Q: What does PBEsol on HSE06 geometries give for the Ag–Na complex (AgZn–NaZn) in zinc monoxide (ZnO) (charge 0, spin 1, about Cs symmetry, nucleus: Zn with 4 O at 1.95 to 1.96 Å, 3.35 Å from the atom with the most spin, mean of 2 alike) (remark: the sign means little, as η is near 1)?
A: The CQ(⁶⁷Zn) is 5.47 MHz.

Q: What does r2SCAN on HSE06 geometries give for the Li–Zn complex (LiGa–ZnGa) in beta-gallia [C2/m] (charge 0, spin 1/2, on the Ga site with 4 O at a mean 1.84 Å and the Ga site with 4 O at a mean 1.84 Å, about C1 symmetry, nucleus: Zn with 4 O at 1.87 to 2.13 Å, part of the defect, 3.2 Å from the atom with the most spin)?
A: The CQ(⁶⁷Zn) is 34.9 MHz and the N↑ − N↓ in the atom's Voronoi cell is 0.003 electrons.